DFT results

formula, symmetry, method, magnetic moment [μB per atom]
titanium monosulfide (TiS), #187, r2SCAN+rVV10, 0.00